AmPuO3 (Pnma) | r²SCAN | energy above the convex hull: 42 meV/atom | cohesive energy Ec: 6.09 eV per atom | ρ: 11.46 g/cc | E_form (SOC): -3.296 eV per atom